First-principles data

- lanthanum yttriate (LaYO3) in #73, lanthanum diffusion via vacancies, ion charge: 3, path: the easiest that leads in all three directions: r²SCAN on a learned potential's paths 3D migration energy E_m restricted to the mobile ion's regular lattice sites 3.96 eV
- ordered Cd0.5Zn0.5Te in #115, zinc diffusion via vacancies, ion charge: 2, path: the easiest that leads in all three directions: r²SCAN+rVV10 on a learned potential's paths 3D migration energy E_m restricted to the mobile ion's regular lattice sites 1.64 eV